According to r2SCAN meta-GGA, Ni<sub>4</sub>Rh<sub>5</sub>H<sub>3</sub> (Immm) has a density of 10.39 g/cm³, an energy above competing phases of 69 meV/atom, a cohesive energy of 4.34 eV/atom and a states at Fermi level of 0.72 per eV per atom.

Experimentally, FeCl2(H2O)2 (C2/m) has a density of 2.358 g/cm³. According to r2SCAN+U+rVV10, FeCl<sub>2</sub>·2H<sub>2</sub>O (Cm) has a density of 2.26 g/cm³.

According to r2SCAN meta-GGA, KNa<sub>2</sub>NiO<sub>2</sub> (I4/mmm) has a density of 3.01 g/cm³, an energy above competing phases of 18 meV/atom and a cohesive energy of 3.44 eV/atom.

At the r2SCAN meta-GGA level, Li5NCl2 (R-3m) shows a density of 1.84 g/cm³, an energy above competing phases of 0 meV/atom and a cohesive energy of 3.18 eV/atom.

At the r2SCAN meta-GGA level, Ca<sub>2</sub>Pd<sub>2</sub>Ag (Immm) shows a density of 6.11 g/cm³, an energy above competing phases of -47 meV/atom, a cohesive energy of 3.66 eV/atom and a states at Fermi level of 0.30 per eV per atom.

At the r2SCAN meta-GGA level, KZn4Sb3O12 (R3) shows a density of 5.69 g/cm³, an energy above competing phases of -18 meV/atom and a cohesive energy of 4.10 eV/atom.

In the lab, AuCl3 (P21/c) shows a density of 4.7 g/cm³ (monoclinic, 298 K). According to r2SCAN+rVV10, AuCl<sub>3</sub> (P2<sub>1</sub>/c) has a density of 4.91 g/cm³, an energy above competing phases of -87 meV/atom and a cohesive energy of 2.39 eV/atom.

According to r2SCAN meta-GGA, NaYW<sub>2</sub>O<sub>8</sub> (I-4) has a density of 6.66 g/cm³, an energy above competing phases of -25 meV/atom and a cohesive energy of 6.40 eV/atom.

At the r2SCAN+rVV10 level, Rb2CuAuI6 (C2/m) shows a density of 5.18 g/cm³, an energy above competing phases of 12 meV/atom and a cohesive energy of 2.60 eV/atom.

According to r2SCAN meta-GGA, Nb2CN (R3m) has a density of 7.91 g/cm³, an energy above competing phases of 77 meV/atom, a cohesive energy of 7.23 eV/atom and a states at Fermi level of 0.44 per eV per atom.

According to r2SCAN+rVV10, K<sub>2</sub>TcBr<sub>6</sub> (Fm-3m) has a density of 3.99 g/cm³, an energy above competing phases of 6 meV/atom and a cohesive energy of 3.20 eV/atom.

Measurements on TiO2 (phase not stated) find a cohesive energy of 456 kcal/mol, or 6.59 eV per atom (total bonding energy per mole of formula units). Measurements on TiO2 (rutile, P42/mnm) find a density of 4.25 g/cm³. At the r2SCAN meta-GGA level, TiO<sub>2</sub> (C2/m) shows a density of 3.53 g/cm³, an energy above competing phases of 31 meV/atom and a cohesive energy of 6.75 eV/atom.

At the r2SCAN meta-GGA level, Rb2NaSc(BO3)2 (P-3m1, trigonal) shows a density of 3.84 g/cm³ and a cohesive energy of 5.64 eV/atom.

According to r2SCAN+rVV10, H6O2ThBr6 (P321, No. 150) has a density of 3.73 g/cm³, an energy above competing phases of 59 meV/atom and a cohesive energy of 3.48 eV/atom.

At the DFT-LDA level, CrRuP (Pnma) shows a density of 8.28 g/cm³ and a states at Fermi level of 0.21 per eV per atom.

In experiments on Rb3BAs2 (C2/c), the density is 3.334 g/cm³ (monoclinic, single crystal, X-ray density). According to r2SCAN+rVV10, Rb<sub>3</sub>BAs<sub>2</sub> (C2/c) has a density of 3.41 g/cm³, an energy above competing phases of -44 meV/atom and a cohesive energy of 2.99 eV/atom.

According to r2SCAN+rVV10, Fe2SeS (P4mm) has a density of 4.71 g/cm³, an energy above competing phases of 0 meV/atom and a cohesive energy of 4.36 eV/atom.

At the r2SCAN+D4 level, ordered NbI<sub>3.5</sub>Cl<sub>0.5</sub> (Cc) shows a density of 5.06 g/cm³.

According to r2SCAN meta-GGA, Zr<sub>7</sub>Ta<sub>3</sub>N<sub>5</sub> (Amm2) has a density of 9.30 g/cm³, a cohesive energy of 7.08 eV/atom and a states at Fermi level of 0.583 per eV per atom.

According to r2SCAN+rVV10, GaO (P6<sub>3</sub>/mmc) has a density of 5.62 g/cm³, an energy above competing phases of 143 meV/atom and a cohesive energy of 4.59 eV/atom.

According to r2SCAN+D4, Au4Br3Cl (Cmm2) has a density of 8.12 g/cm³ and an energy above competing phases of 4 meV/atom.

At the r2SCAN+rVV10 level, V5As3 (Pnma) (no spin) shows a density of 7.10 g/cm³, a cohesive energy of 4.76 eV/atom and a states at Fermi level of 0.597 per eV per atom.

According to r2SCAN+rVV10, Cs<sub>2</sub>NiAs<sub>2</sub> (Cmcm) has a density of 5.05 g/cm³, an energy above competing phases of -36 meV/atom and a cohesive energy of 3.08 eV/atom.

According to r2SCAN meta-GGA, CsTaWO<sub>6</sub> (Imma) has a density of 7.03 g/cm³ and a cohesive energy of 6.46 eV/atom.